Simulation summary

ωB97M-V//ωB97X-D3(BJ) predicts that SiH(NH$_{2}$)⁻ formation by electron attachment to gas-phase SiH$_{2}$(NH$_{2}$) with loss of a neutral hydrogen atom (remark: not checked against measurements) has a thermochemical threshold energy at 0 K of 2.21 eV. CCSD(T)//ωB97X-D3(BJ) predicts that the gas-phase dissociative electron attachment e⁻ + SiH2(iPr) → SiH2⁻ + iPr (remark: not checked against measurements) has a thermochemical threshold energy at 0 K of 1.37 eV. r2SCAN-D4//ωB97X-D3(BJ) predicts that the appearance of O⁺ from gaseous HfOCl under electron impact (co-products: HfCl + 2 e⁻) (remark: not checked against measurements) has a thermochemical threshold energy at 0 K of 21.58 eV. r2SCAN-D4//ωB97X-D3(BJ) predicts that the gas-phase dissociative electron attachment e⁻ + ZnEt(OiPr) → ZnEt + OiPr⁻ (remark: not checked against measurements) has a thermochemical threshold energy at 0 K of 1.92 eV. ωB97M-V//ωB97X-D3(BJ) gives the gas-phase dissociative electron attachment e⁻ + Ni(OMe) → Ni + OCH3⁻ (remark: not checked against measurements; the double hybrid and the other functionals disagree) a thermochemical threshold energy at 0 K of 1.31 eV. PBE0-D3(BJ)//ωB97X-D3(BJ) predicts that the ionizing electron–Y(NH$_{2}$) collision yielding NH$_{2}$⁺ + Y + 2e in the gas phase (remark: not checked against measurements; an atom's spin-orbit lowering may be too small) has a thermochemical threshold energy at 0 K of 15.24 eV. CCSD(T)//ωB97X-D3(BJ) predicts that the gas-phase ion-pair formation e⁻ + MoO2(OMe) → MoO(OMe)⁺ + O⁻ + e⁻ (remark: not checked against measurements; some of this molecule's thresholds have a large triples correction) has a thermochemical threshold energy at 0 K of 12.73 eV. B2GP-PLYP-D3(BJ)//ωB97X-D3(BJ) gives the gas-phase ion-pair formation e⁻ + Si(CH2tBu)Cl3 → SiCl3⁻ + CH2tBu⁺ (rearranged) + e⁻ (remark: not checked against measurements) a thermochemical threshold energy at 0 K of 7.42 eV. CCSD(T)//ωB97X-D3(BJ) gives the appearance of Cl⁺ from gaseous FeOCl under electron impact (co-products: FeO + 2 e⁻) (remark: not checked against measurements; some of this molecule's thresholds have a large triples correction; a ground state's spin is unsure) a thermochemical threshold energy at 0 K of 17.09 eV. ωB97M-V//ωB97X-D3(BJ) gives the gas-phase dissociative ionization e⁻ + Nb(NEt2) → Nb + NEt2⁺ (rearranged) + 2 e⁻ (remark: not checked against measurements) a thermochemical threshold energy at 0 K of 8.38 eV. r2SCAN-D4//ωB97X-D3(BJ) predicts that the gas-phase electron-impact dissociative ionization e + RhBr$_{3}$ → RhBr$_{2}$⁺ + Br + 2e (remark: not checked against measurements; a ground state's spin is unsure) has a thermochemical threshold energy at 0 K of 11.35 eV. CCSD(T)//ωB97X-D3(BJ) predicts that the gas-phase dissociative ionization e⁻ + Cu(CNMe) → Cu + CNMe⁺ + 2 e⁻ (CNMe: methyl isocyanide) (remark: not checked against measurements) has a thermochemical threshold energy at 0 K of 12.10 eV.